Relaxed structures from a DFT study of interstitial O near the interface of amorphous HfO2 on amorphous In2O3

They can include metastable forms and reference structures, such as a clean host or a free molecule. Learned potentials proposed many of the starting structures, and made any amorphous part.

A periodic cell (Hf40In52O159), relaxed in r2SCAN:
251
Lattice="11 0 0 0 11 0 0 0 26.2338" pbc="T T T"
O 10.879 9.49 0.017
Hf 7.708 8.136 0.206
Hf 5.613 5.47 0.34
O 9.517 7.138 0.256
O 5.83 9.458 0.271
O 10.985 4.578 0.421
O 3.914 6.434 0.515
In 9.828 0.23 0.637
O 1.062 0.834 0.573
In 1.816 5.69 0.558
O 7.726 0.877 0.752
O 2.716 3.678 0.997
O 2.783 9.678 1.115
In 5.725 0.339 1.4
In 0.759 2.911 1.421
In 4.293 8.28 1.4
O 3.777 1.271 1.6
O 6.53 7.155 1.64
O 8.666 9.335 1.662
O 9.902 1.983 1.896
In 10.728 8.313 1.893
In 7.924 2.858 2.052
O 5.582 4.595 2.12
O 1.524 7.238 2.07
In 2.12 0.147 2.456
O 6.096 2.01 2.652
In 4.185 3.063 2.705
O 1.014 4.747 2.906
O 8.249 4.701 3.068
O 0.201 10.172 3.068
O 5.631 10.157 3.232
O 1.369 1.947 3.295
In 7.494 9.164 3.33
O 4.263 7.488 3.383
In 6.49 5.931 3.463
In 10.154 5.327 3.622
O 10.028 7.448 3.738
In 2.363 6.423 3.783
In 10.287 1.414 3.918
O 8.248 1.97 4.094
O 3.499 4.502 4.181
O 7.156 7.569 4.509
O 2.682 10.54 4.498
In 6.338 0.926 4.573
O 4.339 1.983 4.652
In 1.571 3.595 4.67
O 10.426 3.406 4.767
In 4.244 9.027 4.849
O 7.902 10.408 4.939
In 0.796 9.567 5.034
O 2.247 8.025 5.275
O 6.41 4.993 5.42
In 8.288 3.572 5.493
O 1.264 5.577 5.568
O 10.718 0.45 5.693
O 9.227 5.479 5.679
In 8.953 7.508 5.654
In 4.797 3.691 5.821
In 3.201 0.847 6.131
O 6.686 2.37 6.22
O 5.101 10.665 6.161
O 1.834 2.538 6.444
O 10.371 8.872 6.47
O 4.621 7.888 6.641
In 8.996 10.533 6.662
In 10.752 4.918 7.02
In 2.62 6.709 6.989
O 4.17 5.169 7.235
In 6.017 6.306 7.158
O 7.582 7.866 7.197
O 9.632 3.075 7.417
In 0.325 1.565 7.53
O 4.21 2.304 7.473
O 1.879 10.866 7.594
In 6.003 1.331 7.872
In 5.737 9.29 7.885
O 1.566 5.003 8.133
O 7.408 10.736 8.072
O 10.09 6.459 8.296
O 10.124 0.076 8.399
In 2.963 3.586 8.534
O 7.284 5.108 8.588
O 1.705 7.681 8.578
In 0.37 9.246 8.575
O 4.706 10.903 8.999
In 8.273 7.13 9.091
O 5.944 7.588 9.117
In 8.691 3.45 9.322
O 1.505 2.138 9.357
In 2.66 0.31 9.577
O 6.627 2.337 9.606
In 0.702 6.052 9.707
O 9.566 8.831 9.704
O 10.444 4.341 9.948
In 8.621 10.765 9.999
O 4.044 4.179 10.171
In 6.039 4.445 10.18
O 1.341 9.963 10.437
O 9.339 1.764 10.625
O 6.696 9.947 10.81
In 5.589 0.743 10.853
In 0.347 2.877 11.072
O 7.936 7.247 11.191
In 5.71 7.957 11.177
O 3.61 1.08 11.308
O 7.847 4.22 11.274
O 3.588 7.42 11.254
O 0.472 7.14 11.447
O 1.669 4.713 11.518
O 5.748 5.845 11.762
In 9.691 8.245 11.817
In 3.649 5.41 11.935
In 2.006 8.591 11.856
O 9.025 10.258 12.091
In 8.281 2.539 12.403
O 6.728 1.142 12.491
O 0.967 1.601 12.722
In 7.707 5.791 12.753
O 10.232 3.678 12.857
In 0.24 5.497 12.947
In 3.034 2.189 12.981
O 4.425 3.667 13.075
O 5.843 8.656 13.189
In 10.518 0.017 13.291
O 0.21 9.058 13.289
In 7.203 10.233 13.266
O 9.519 6.781 13.414
O 3.118 9.083 13.546
O 9.282 1.576 14.009
O 7.193 3.493 14.086
O 4.009 6.064 14.148
O 1.588 3.96 14.247
O 3.667 1.017 14.559
Hf 0.12 2.671 14.622
O 6.802 5.974 14.62
Hf 5.363 4.305 14.718
O 0.832 6.497 14.691
Hf 4.514 8.103 14.718
O 8.737 9.252 14.767
In 2.251 10.448 14.825
O 6.927 0.396 15.141
O 0.511 0.568 15.121
Hf 10.486 8.05 15.118
Hf 2.43 5.53 15.523
Hf 7.925 2.283 15.594
O 9.676 3.692 15.631
O 6.147 8.456 15.84
O 1.194 8.884 15.756
O 3.637 3.903 15.959
O 3.868 9.776 16.066
Hf 4.918 0.642 16.172
O 5.877 2.667 16.188
O 9.341 6.609 16.288
O 3.294 7.235 16.271
Hf 7.268 6.966 16.402
Hf 8.12 10.186 16.52
O 9.142 0.953 16.596
O 0.897 2.456 16.616
O 5.665 5.566 16.562
O 10.111 9.593 16.99
Hf 9.384 4.776 17.287
Hf 0.081 0.749 17.416
O 7.977 3.33 17.437
O 1.719 5.08 17.355
Hf 2.294 8.557 17.415
O 3.601 1.15 17.548
O 6.254 10.778 17.459
Hf 2.57 3.139 17.653
O 7.895 8.456 17.742
O 4.987 5.728 17.851
O 1.536 10.424 17.935
Hf 6.124 4.032 18.006
O 0.662 7.536 18.133
O 7.628 5.697 18.156
O 4.429 3.197 18.633
O 10.589 4.463 18.788
Hf 9.937 8.668 18.823
O 8.459 10.467 18.842
O 1.522 1.707 18.971
O 10.107 1.568 19.061
Hf 6.566 9.771 19.141
O 3.257 9.092 19.193
Hf 2.938 0.191 19.384
Hf 1.186 5.858 19.361
O 5.888 7.953 19.464
O 2.154 3.939 19.62
O 3.089 6.357 19.581
O 9.053 7.204 19.874
O 4.99 10.855 19.893
Hf 0.253 2.951 20.138
O 6.17 4.418 20.079
Hf 7.136 6.41 20.145
O 10.482 9.922 20.278
Hf 8.951 0.633 20.46
Hf 4.043 7.696 20.525
O 7.221 1.809 20.638
Hf 4.104 3.641 20.557
O 0.488 7.449 20.646
O 3.618 1.713 20.883
O 7.177 10.268 21.089
O 0.286 4.932 21.177
O 1.928 10.749 21.207
O 8.415 5.165 21.276
O 9.593 2.516 21.354
O 5.482 6.595 21.471
Hf 5.639 0.797 21.583
Hf 0.848 9.111 21.743
Hf 7.461 3.51 21.836
Hf 9.884 6.555 21.826
O 1.089 2.486 22.005
O 3.191 4.716 21.987
O 7.798 7.612 21.979
O 2.792 8.085 22.047
O 5.382 2.86 22.17
O 9.327 0.138 22.404
O 10.009 8.535 22.647
O 4.263 10.9 22.737
Hf 2.484 1.069 22.821
Hf 8.05 9.559 22.888
Hf 1.313 4.462 23.017
O 6.465 4.78 23.222
O 0.653 6.476 23.201
Hf 10.241 1.801 23.302
Hf 6.488 6.799 23.345
O 6.785 0.328 23.541
O 8.214 2.78 23.524
Hf 4.437 4.41 23.627
O 6.165 8.831 23.641
O 0.818 0.603 23.827
O 3.006 2.82 23.827
O 1.159 9.043 23.827
O 9.212 6.284 23.886
O 4.555 6.452 23.929
O 10.756 3.674 24.016
Hf 2.626 7.318 24.006
O 2.5 5.234 24.512
Hf 5.034 10.298 24.548
Hf 10.475 7.87 24.683
O 8.59 9.023 24.808
O 3.148 0.428 24.869
O 3.527 8.909 24.929
O 9.37 1.145 25.044
Hf 7.438 1.779 25.112
In 9.399 4.766 25.34
O 6.885 6.566 25.397
O 4.984 3.885 25.516
O 5.489 1.126 25.599
O 1.278 7.366 25.608
Hf 1.782 10.099 25.559
In 3.55 2.241 25.882
O 7.823 3.622 26.203

A periodic cell (Hf40In52O159), relaxed in r2SCAN:
251
Lattice="11 0 0 0 11 0 0 0 26.2338" pbc="T T T"
O 10.881 9.498 0.006
O 9.538 7.139 0.238
Hf 7.73 8.143 0.198
Hf 5.646 5.456 0.35
O 5.853 9.463 0.265
O 0.026 4.594 0.406
In 1.851 5.708 0.517
O 3.95 6.428 0.517
In 9.852 0.254 0.627
O 1.073 0.834 0.584
O 7.738 0.894 0.751
O 2.739 3.684 1.01
O 2.801 9.663 1.124
In 5.74 0.339 1.401
In 0.775 2.935 1.438
In 4.33 8.278 1.397
O 3.788 1.264 1.609
O 6.552 7.157 1.633
O 8.675 9.336 1.654
O 9.913 2.004 1.894
In 10.736 8.313 1.886
In 7.929 2.868 2.056
O 5.601 4.592 2.132
O 1.524 7.222 2.051
In 2.124 0.148 2.455
O 6.102 2.01 2.652
In 4.191 3.064 2.711
O 1.011 4.74 2.915
O 8.264 4.721 3.047
O 0.208 10.169 3.058
O 5.638 10.155 3.229
O 1.376 1.95 3.303
In 7.509 9.175 3.329
O 4.273 7.488 3.378
In 6.506 5.939 3.466
In 10.16 5.339 3.634
O 10.037 7.462 3.74
In 2.368 6.424 3.77
In 10.291 1.431 3.92
O 8.251 1.988 4.096
O 3.502 4.509 4.183
O 7.165 7.58 4.506
O 2.682 10.55 4.502
In 6.339 0.937 4.576
O 4.344 1.992 4.657
In 1.574 3.603 4.678
O 10.428 3.414 4.782
In 4.24 9.036 4.836
O 7.903 10.424 4.937
In 0.791 9.572 5.028
O 2.244 8.03 5.254
O 6.415 5.003 5.422
In 8.295 3.577 5.512
O 1.26 5.588 5.564
O 10.718 0.459 5.689
O 9.225 5.491 5.676
In 8.957 7.519 5.661
In 4.799 3.706 5.822
In 3.199 0.857 6.139
O 6.688 2.377 6.224
O 5.097 10.677 6.162
O 1.834 2.548 6.45
O 10.369 8.888 6.47
O 4.612 7.905 6.629
In 8.992 10.546 6.664
In 10.75 4.936 7.022
In 2.615 6.725 6.979
O 4.17 5.189 7.234
In 6.011 6.332 7.15
O 7.575 7.888 7.191
O 9.623 3.098 7.424
In 0.321 1.582 7.53
O 4.208 2.327 7.47
O 1.877 10.886 7.609
In 5.998 1.357 7.884
In 5.714 9.321 7.876
O 1.563 5.019 8.13
O 7.398 10.756 8.075
O 10.079 6.475 8.295
O 10.116 0.102 8.395
In 2.958 3.603 8.537
O 7.273 5.141 8.587
O 1.697 7.698 8.564
In 0.37 9.271 8.579
O 4.695 10.941 9.013
In 8.263 7.162 9.086
O 5.923 7.633 9.11
In 8.683 3.488 9.331
O 1.495 2.159 9.358
In 2.65 0.337 9.604
O 6.615 2.374 9.61
In 0.703 6.073 9.705
O 9.552 8.861 9.687
O 10.438 4.367 9.959
In 8.609 10.803 9.99
O 4.03 4.189 10.18
In 6.021 4.482 10.171
O 1.332 9.98 10.444
O 9.318 1.804 10.623
O 6.667 10.001 10.843
In 5.566 0.806 10.87
In 0.342 2.891 11.073
O 7.904 7.303 11.177
In 5.668 8.003 11.167
O 3.588 1.125 11.341
O 7.824 4.267 11.281
O 3.555 7.443 11.265
O 0.446 7.166 11.435
O 1.653 4.745 11.513
O 5.721 5.894 11.73
In 9.671 8.276 11.802
In 1.98 8.612 11.88
In 3.639 5.425 11.953
O 9.02 10.296 12.057
In 8.265 2.594 12.414
O 6.714 1.2 12.507
O 0.95 1.61 12.724
In 7.657 5.856 12.739
O 10.213 3.69 12.853
In 0.2 5.52 12.921
In 3.028 2.244 13.031
O 4.432 3.715 13.115
O 5.812 8.69 13.189
In 7.183 10.266 13.222
In 10.491 0.022 13.295
O 0.184 9.062 13.283
O 9.481 6.803 13.394
O 3.099 9.114 13.566
O 9.253 1.592 14.005
O 7.193 3.55 14.141
O 1.58 3.953 14.211
O 3.973 6.107 14.152
O 3.628 1.05 14.616
Hf 0.105 2.676 14.599
O 6.705 6.073 14.575
O 0.771 6.48 14.691
Hf 4.505 8.126 14.716
O 8.719 9.313 14.682
Hf 5.377 4.373 14.793
In 2.229 10.463 14.865
O 6.876 0.398 15.14
O 0.476 0.568 15.115
Hf 10.434 8.06 15.106
Hf 2.396 5.535 15.494
Hf 7.919 2.27 15.594
O 9.681 3.691 15.632
O 1.181 8.846 15.723
O 3.579 3.905 15.927
O 6.145 8.467 15.857
O 3.862 9.793 16.091
Hf 4.919 0.659 16.189
O 5.89 2.66 16.243
O 9.232 6.587 16.255
O 3.293 7.223 16.297
Hf 7.142 6.888 16.434
Hf 8.077 10.137 16.47
O 9.108 0.905 16.581
O 0.871 2.448 16.597
O 5.689 5.415 16.697
O 10.061 9.503 16.898
Hf 9.404 4.797 17.272
O 1.619 5.049 17.294
Hf 0.052 0.768 17.396
O 8.031 3.305 17.446
Hf 2.237 8.538 17.402
O 6.246 10.773 17.483
O 3.669 1.227 17.634
Hf 2.553 3.139 17.616
O 7.864 8.429 17.739
O 1.547 10.466 17.806
Hf 6.229 4.049 17.99
O 0.591 7.516 18.093
O 7.649 5.674 18.237
O 4.38 3.526 18.543
O 10.575 4.537 18.827
O 3.242 6.55 18.823
Hf 9.897 8.664 18.775
O 8.48 10.436 18.816
O 10.057 1.609 19.037
O 1.466 1.678 18.956
Hf 6.582 9.714 19.11
O 3.069 9.12 19.243
Hf 1.194 5.837 19.31
O 5.849 7.87 19.315
Hf 2.905 0.202 19.365
O 2.091 3.903 19.565
O 9.07 7.234 19.905
O 4.949 10.683 19.932
Hf 0.233 2.955 20.135
O 6.133 4.506 20.086
O 3.204 5.935 20.2
Hf 7.166 6.437 20.213
O 10.529 9.916 20.208
Hf 8.938 0.632 20.429
Hf 4.104 3.691 20.523
Hf 4.053 7.757 20.455
O 7.199 1.813 20.585
O 0.571 7.409 20.623
O 3.694 1.721 20.746
O 7.194 10.254 21.057
O 0.297 4.915 21.201
O 1.92 10.802 21.223
O 8.441 5.154 21.275
O 9.572 2.514 21.352
Hf 5.62 0.784 21.533
O 5.505 6.768 21.485
Hf 0.88 9.112 21.688
Hf 7.457 3.506 21.823
Hf 9.931 6.54 21.819
O 1.087 2.48 22
O 3.175 4.616 22.046
O 7.828 7.604 22.006
O 2.846 8.133 22.016
O 5.381 2.858 22.15
O 9.343 0.132 22.366
O 10.049 8.537 22.607
O 4.26 10.955 22.742
Hf 2.455 1.07 22.85
Hf 8.066 9.569 22.876
Hf 1.309 4.453 23.041
O 6.455 4.809 23.164
O 0.698 6.488 23.192
Hf 10.226 1.803 23.294
Hf 6.477 6.828 23.364
O 6.794 0.334 23.521
O 8.195 2.788 23.515
Hf 4.452 4.383 23.641
O 6.18 8.851 23.644
O 1.188 9.066 23.787
O 0.805 0.627 23.854
O 3.001 2.805 23.869
O 9.271 6.287 23.879
O 4.553 6.435 23.914
O 10.743 3.666 24.023
Hf 2.647 7.33 23.97
O 2.501 5.242 24.533
Hf 5.041 10.316 24.536
Hf 10.501 7.889 24.656
O 8.612 9.015 24.783
O 3.144 0.407 24.887
O 3.557 8.901 24.914
O 9.353 1.133 25.024
Hf 7.433 1.787 25.109
In 9.416 4.794 25.361
O 6.906 6.559 25.395
O 5.013 3.871 25.521
O 5.493 1.125 25.597
O 1.318 7.426 25.592
Hf 1.801 10.057 25.572
In 3.543 2.226 25.9
O 7.834 3.639 26.201

A periodic cell (Hf40In52O159, charge +1, net moment 1 μB), relaxed in r2SCAN:
251
Lattice="11 0 0 0 11 0 0 0 26.2338" pbc="T T T"
O 10.882 9.527 0.032
Hf 7.702 8.204 0.218
O 5.858 9.524 0.243
Hf 5.514 5.56 0.285
O 9.511 7.173 0.259
O 10.954 4.613 0.454
O 3.834 6.538 0.532
In 9.822 0.263 0.637
O 1.076 0.862 0.582
In 1.768 5.734 0.658
O 7.73 0.911 0.753
O 2.712 3.723 0.996
O 2.801 9.712 1.151
In 5.732 0.389 1.387
In 0.764 2.929 1.403
In 4.346 8.351 1.45
O 3.786 1.315 1.592
O 6.471 7.285 1.664
O 8.679 9.373 1.665
O 9.916 2.012 1.887
In 10.72 8.37 1.915
In 7.939 2.89 2.028
O 5.559 4.673 2.059
O 1.498 7.3 2.133
In 2.144 0.187 2.476
O 6.105 2.067 2.641
In 4.202 3.112 2.683
O 1.031 4.784 2.894
O 8.221 4.715 3.11
O 0.209 10.218 3.081
O 5.613 10.163 3.184
O 1.374 1.979 3.288
In 7.476 9.169 3.313
In 6.425 5.992 3.441
O 4.278 7.484 3.407
In 10.157 5.349 3.588
O 9.998 7.458 3.717
In 2.375 6.457 3.811
In 10.301 1.432 3.91
O 8.27 1.985 4.059
O 3.516 4.531 4.164
In 6.354 0.949 4.541
O 7.148 7.592 4.521
O 2.703 10.554 4.493
O 4.333 2.003 4.618
In 1.602 3.606 4.655
O 10.448 3.442 4.767
In 4.262 9.049 4.846
O 7.937 10.436 4.877
In 0.825 9.588 5.034
O 2.256 8.048 5.307
In 8.255 3.643 5.381
O 6.391 5.034 5.38
O 1.315 5.579 5.571
In 8.964 7.522 5.628
O 10.764 0.472 5.683
O 9.237 5.495 5.676
In 4.804 3.704 5.791
In 3.235 0.855 6.119
O 5.149 10.703 6.109
O 6.697 2.43 6.158
O 1.858 2.547 6.449
O 10.396 8.869 6.45
O 4.658 7.917 6.59
In 9.05 10.551 6.599
In 10.791 4.862 6.955
In 2.655 6.712 7.002
In 6.022 6.317 7.111
O 4.184 5.166 7.229
O 7.622 7.858 7.218
O 4.251 2.307 7.432
O 9.713 3.038 7.448
In 0.361 1.543 7.539
O 1.911 10.842 7.583
In 6.047 1.333 7.789
In 5.819 9.303 7.858
O 7.468 10.777 7.941
O 1.573 4.968 8.137
O 10.206 6.43 8.23
O 10.188 0.019 8.384
In 2.96 3.541 8.473
O 7.335 5.074 8.548
O 1.797 7.651 8.646
In 0.427 9.196 8.56
O 4.718 10.909 8.905
In 8.403 7.035 9.002
O 5.778 7.499 8.969
In 8.732 3.395 9.315
O 1.543 2.091 9.379
O 6.676 2.288 9.55
In 2.695 0.25 9.566
In 0.722 6.007 9.713
O 9.649 8.76 9.69
In 8.708 10.717 9.935
O 10.407 4.363 10.05
O 4.052 4.048 10.139
In 6.046 4.372 10.076
O 6.785 9.874 10.407
O 1.391 9.906 10.476
O 9.391 1.716 10.628
In 5.684 0.628 10.748
In 5.859 7.897 10.942
In 0.377 2.844 11.073
O 7.97 7.141 11.052
O 3.709 0.851 11.322
O 7.799 4.114 11.269
O 1.649 4.68 11.514
O 0.508 7.103 11.472
O 5.727 5.792 11.638
O 3.74 7.398 11.677
In 9.688 8.182 11.794
In 3.65 5.227 11.889
In 2.019 8.551 11.922
O 9.061 10.204 12.068
O 6.764 1.042 12.433
In 8.299 2.474 12.409
O 1.029 1.548 12.719
In 7.666 5.714 12.661
O 6.09 8.699 12.848
O 10.216 3.584 12.871
In 0.174 5.45 12.937
In 3.152 1.939 12.975
O 4.416 3.527 13.077
In 10.608 10.957 13.245
O 9.437 6.699 13.342
O 0.196 8.974 13.351
In 7.335 10.273 13.38
O 3.184 8.998 13.653
Hf 4.744 7.72 13.943
O 9.27 1.463 14.02
O 3.794 5.856 14.134
O 7.207 3.475 14.168
O 1.486 3.916 14.226
O 6.436 6.087 14.321
O 3.74 0.863 14.633
Hf 0.082 2.579 14.622
Hf 5.324 4.199 14.775
O 0.685 6.386 14.787
O 8.651 9.204 14.785
In 2.304 10.317 14.948
O 0.559 0.501 15.131
O 6.936 0.348 15.211
Hf 10.419 8 15.2
Hf 2.294 5.308 15.455
O 5.692 8.284 15.521
Hf 7.928 2.215 15.64
O 9.666 3.619 15.668
O 1.201 8.776 15.829
O 3.538 3.743 15.909
O 9.043 6.521 16.154
Hf 4.893 0.629 16.34
O 5.883 2.606 16.257
Hf 6.966 6.929 16.288
O 3.309 7.071 16.433
O 9.215 0.869 16.634
O 0.908 2.472 16.602
O 5.714 5.312 16.559
O 3.647 9.957 16.593
Hf 8.149 10.118 16.592
O 9.94 9.115 16.988
Hf 9.318 4.808 17.265
O 1.783 5.08 17.39
Hf 0.101 0.864 17.486
O 8.012 3.267 17.485
O 4.066 7.268 17.509
O 7.321 8.472 17.536
Hf 2.339 8.672 17.532
O 6.341 10.921 17.564
O 3.637 1.288 17.748
Hf 2.563 3.128 17.717
Hf 6.229 4.055 17.996
O 1.268 10.341 18.148
O 7.555 5.709 18.199
O 0.751 7.463 18.172
O 4.37 3.617 18.554
O 10.575 4.525 18.756
O 8.556 10.257 18.852
O 1.454 1.716 18.992
Hf 10.209 8.685 19.003
O 10.036 1.621 19.067
Hf 6.558 9.72 19.142
Hf 1.215 5.85 19.377
Hf 2.902 0.209 19.494
O 5.794 7.935 19.548
O 3.068 9.098 19.459
O 2.099 3.917 19.672
O 3.159 6.243 19.717
O 9.024 7.331 19.814
O 4.955 10.796 19.912
O 6.153 4.517 20.078
Hf 0.192 3.005 20.163
Hf 7.138 6.464 20.2
O 10.53 10.043 20.438
Hf 8.934 0.611 20.463
Hf 4.088 3.768 20.541
O 7.206 1.845 20.601
O 0.456 7.56 20.637
Hf 4.019 7.673 20.651
O 3.656 1.782 20.797
O 7.193 10.301 21.058
O 0.269 5.003 21.178
O 8.432 5.214 21.275
O 1.938 10.83 21.307
O 9.561 2.549 21.359
Hf 5.62 0.843 21.542
O 5.498 6.611 21.589
Hf 7.465 3.541 21.826
Hf 0.889 9.169 21.847
Hf 9.875 6.623 21.859
O 1.067 2.545 22.022
O 3.184 4.767 22.017
O 7.821 7.658 21.974
O 5.376 2.924 22.137
O 2.776 8.065 22.171
O 9.274 0.209 22.424
O 10.019 8.599 22.691
O 4.258 10.988 22.742
Hf 2.471 1.142 22.875
Hf 8.033 9.617 22.907
Hf 1.298 4.524 23.042
O 6.505 4.793 23.248
O 0.591 6.515 23.238
Hf 10.225 1.852 23.31
Hf 6.581 6.806 23.408
O 6.775 0.349 23.523
O 8.202 2.793 23.507
Hf 4.461 4.445 23.623
O 6.167 8.845 23.643
O 0.805 0.647 23.842
O 3.013 2.878 23.846
O 9.124 6.347 23.879
O 1.172 9.074 23.906
O 10.729 3.736 24.024
O 4.636 6.448 24.088
Hf 2.662 7.341 24.131
O 2.499 5.271 24.516
Hf 5.046 10.344 24.537
Hf 10.47 7.922 24.719
O 8.581 9.077 24.823
O 3.146 0.473 24.882
O 9.371 1.179 25.047
O 3.55 8.96 24.974
Hf 7.442 1.822 25.113
In 9.383 4.841 25.36
O 4.986 3.915 25.517
O 6.927 6.581 25.464
O 5.495 1.172 25.584
Hf 1.799 10.152 25.613
O 1.254 7.369 25.653
In 3.562 2.289 25.888
O 7.857 3.627 26.19

A periodic cell (Hf40In52O159, charge +1, net moment 1 μB), relaxed in r2SCAN:
251
Lattice="11 0 0 0 11 0 0 0 26.2338" pbc="T T T"
O 10.883 9.495 0.012
Hf 7.715 8.146 0.224
Hf 5.513 5.523 0.284
O 9.525 7.166 0.292
O 5.843 9.489 0.253
O 10.948 4.583 0.414
O 3.829 6.49 0.526
O 1.058 0.846 0.566
In 1.765 5.7 0.638
In 9.827 0.229 0.661
O 7.721 0.875 0.764
O 2.696 3.69 0.99
O 2.785 9.701 1.126
In 5.712 0.364 1.388
In 0.74 2.908 1.387
In 4.309 8.318 1.414
O 3.771 1.295 1.59
O 6.439 7.229 1.62
O 8.66 9.361 1.666
O 9.89 2.001 1.896
In 10.722 8.351 1.899
In 7.908 2.876 2.025
O 5.548 4.646 2.064
O 1.511 7.287 2.099
In 2.112 0.177 2.453
O 6.079 2.046 2.639
In 4.179 3.102 2.679
O 0.981 4.781 2.871
O 8.182 4.71 3.114
O 0.182 10.216 3.054
O 5.595 10.188 3.221
O 1.345 1.98 3.281
In 7.477 9.236 3.33
In 6.37 6.018 3.434
O 4.275 7.494 3.404
In 10.118 5.373 3.571
O 10.029 7.483 3.732
In 2.356 6.47 3.79
In 10.273 1.474 3.932
O 8.232 2.005 4.073
O 3.486 4.547 4.149
O 7.157 7.613 4.466
O 2.663 10.592 4.5
In 6.31 0.982 4.572
O 4.317 2.037 4.641
In 1.569 3.627 4.629
O 10.413 3.472 4.799
In 4.219 9.08 4.832
O 7.87 10.469 4.943
In 0.773 9.613 5.017
In 8.182 3.698 5.344
O 2.228 8.08 5.263
O 6.336 5.082 5.392
O 1.285 5.614 5.541
O 9.188 5.533 5.632
In 8.939 7.56 5.628
O 10.717 0.503 5.697
In 4.751 3.752 5.814
In 3.189 0.904 6.135
O 5.082 10.729 6.143
O 6.667 2.463 6.192
O 1.83 2.593 6.423
O 10.353 8.924 6.457
O 4.596 7.957 6.622
In 8.993 10.592 6.652
In 10.746 4.912 6.898
In 2.603 6.759 6.968
In 5.987 6.384 7.142
O 4.143 5.236 7.24
O 7.56 7.941 7.154
In 0.326 1.642 7.543
O 4.202 2.374 7.473
O 9.709 3.142 7.535
O 1.885 10.942 7.626
In 5.72 9.401 7.827
In 6.024 1.454 7.885
O 1.511 5.022 8.121
O 7.405 10.829 8.055
O 9.995 6.371 8.242
O 10.127 0.142 8.392
In 2.951 3.656 8.543
O 1.644 7.724 8.523
O 7.262 5.195 8.605
In 0.408 9.365 8.554
O 4.722 0.007 9.014
In 8.254 7.216 9.039
O 5.925 7.709 9.059
O 1.5 2.203 9.381
In 8.771 3.638 9.385
In 2.686 0.397 9.619
O 6.63 2.428 9.63
In 0.609 6.141 9.605
O 9.587 8.867 9.637
In 8.647 10.866 9.963
O 4.044 4.219 10.176
In 6.037 4.499 10.181
O 10.439 4.511 10.275
O 1.389 9.996 10.423
O 9.343 1.888 10.624
O 6.715 10.082 10.838
In 5.596 0.883 10.871
In 0.372 2.843 11.13
O 7.905 7.34 11.137
In 5.684 8.048 11.084
O 3.581 7.433 11.197
O 7.811 4.32 11.35
O 3.617 1.197 11.358
O 0.478 7.153 11.401
O 1.722 4.625 11.688
O 5.702 5.949 11.725
In 9.699 8.284 11.745
In 2.025 8.605 11.833
In 3.64 5.436 11.928
O 9.121 10.31 11.984
O 6.75 1.272 12.516
In 8.316 2.647 12.456
In 7.593 5.95 12.75
O 0.943 1.521 12.777
In 0.116 5.498 12.802
O 10.247 3.633 12.957
In 3.024 2.275 13.069
O 5.974 8.7 13.089
O 4.421 3.8 13.187
In 7.28 10.341 13.157
O 0.309 8.989 13.31
O 9.458 6.836 13.363
In 10.451 10.89 13.44
O 3.253 9.065 13.463
O 9.258 1.534 14.031
O 7.245 3.572 14.252
O 1.66 3.752 14.267
O 3.842 6.239 14.386
O 3.647 1.007 14.611
Hf 0.126 2.552 14.623
O 6.51 6.159 14.55
Hf 4.77 8.135 14.568
O 8.907 9.438 14.56
O 0.692 6.304 14.682
In 2.307 10.335 14.778
Hf 5.408 4.317 14.868
O 6.922 0.352 15.126
Hf 10.504 7.982 15.078
O 0.552 0.428 15.185
Hf 2.317 5.307 15.432
Hf 7.968 2.184 15.636
O 9.723 3.57 15.699
O 6.5 8.537 15.7
O 1.4 8.626 15.737
O 4.057 9.715 15.881
O 3.621 3.81 15.977
Hf 4.961 0.638 16.176
O 9.173 6.473 16.208
O 5.929 2.578 16.276
Hf 8.079 9.997 16.424
Hf 7.175 6.826 16.478
O 9.169 0.772 16.585
O 0.914 2.377 16.62
O 5.763 5.309 16.741
O 10.042 9.191 16.821
O 3.194 6.684 16.937
O 4.195 7.593 16.871
Hf 9.422 4.701 17.308
O 1.622 4.949 17.316
Hf 0.09 0.748 17.425
O 8.073 3.19 17.51
O 6.271 10.694 17.458
O 3.644 1.083 17.617
Hf 2.21 8.516 17.56
Hf 2.583 3.074 17.673
O 7.814 8.327 17.812
O 1.464 10.342 17.939
Hf 6.282 3.941 18.05
O 0.644 7.451 18.211
O 7.686 5.586 18.276
O 4.427 3.373 18.574
O 10.593 4.421 18.846
Hf 9.872 8.601 18.812
O 8.518 10.346 18.797
O 1.514 1.637 18.98
O 10.093 1.535 19.055
Hf 6.581 9.672 19.122
O 3.166 9.04 19.321
Hf 2.949 0.149 19.437
Hf 1.201 5.781 19.428
O 5.841 7.841 19.442
O 2.145 3.868 19.637
O 3.146 6.239 19.632
O 9.109 7.144 19.914
O 4.994 10.745 19.901
O 6.146 4.45 20.1
Hf 0.251 2.891 20.163
Hf 7.171 6.384 20.231
O 10.506 9.838 20.259
Hf 8.956 0.564 20.438
Hf 4.11 3.645 20.544
O 7.226 1.774 20.591
Hf 4.049 7.617 20.594
O 0.57 7.349 20.732
O 3.662 1.681 20.818
O 7.217 10.221 21.047
O 0.31 4.865 21.216
O 1.926 10.726 21.245
O 8.441 5.108 21.314
O 9.596 2.447 21.359
Hf 5.652 0.752 21.557
O 5.51 6.589 21.559
Hf 7.474 3.454 21.845
Hf 0.866 9.057 21.758
Hf 9.921 6.496 21.871
O 1.1 2.428 22.019
O 3.213 4.693 21.995
O 7.822 7.578 21.981
O 2.818 8.013 22.123
O 5.395 2.821 22.151
O 9.351 0.082 22.379
O 10.032 8.49 22.659
O 4.271 10.885 22.726
Hf 2.491 1.033 22.842
Hf 8.061 9.526 22.887
Hf 1.337 4.409 23.058
O 6.494 4.732 23.231
Hf 10.249 1.738 23.307
O 0.611 6.395 23.283
Hf 6.573 6.75 23.411
O 6.797 0.287 23.5
O 8.236 2.735 23.522
Hf 4.465 4.378 23.627
O 6.18 8.787 23.644
O 3.001 2.804 23.824
O 1.173 8.994 23.847
O 0.835 0.555 23.856
O 9.146 6.263 23.897
O 10.767 3.608 24.028
O 4.637 6.391 24.067
Hf 2.659 7.279 24.082
O 2.532 5.205 24.514
Hf 5.05 10.273 24.54
Hf 10.482 7.844 24.71
O 8.587 8.99 24.802
O 3.164 0.413 24.867
O 9.365 1.066 25.031
O 3.543 8.897 24.954
Hf 7.446 1.741 25.112
In 9.387 4.713 25.302
O 4.98 3.862 25.524
O 6.936 6.525 25.453
O 5.498 1.115 25.568
O 1.276 7.343 25.639
Hf 1.783 10.095 25.559
In 3.542 2.238 25.878
O 7.856 3.556 26.177
